When trichloro(cyclopentadienyl)hafnium adsorbed on bare C54-phase TiSi2(001) (1.57 nm² of surface per supercell) is calculated with r2SCAN+rVV10 (remark: includes a rearrangement of the surface; the slab has a lower form), the closest approach of the molecule's Hf to any surface Si atom is 2.69 Å, the closest approach of the molecule's Cl to any surface Ti atom is 2.38 Å, the Δd_max(Hf–Cl)/d_0 upon adsorption is 18 % and the Bader net charge of the adsorbate is -0.57 e.